r2SCAN+U+rVV10 gives CaMnSbO7 (space group No. 147) a bulk modulus of 44 GPa.
DFT (r2SCAN) predicts that Mg5Zn4O9 (space group No. 12) has a volume of 9 Å³ per atom.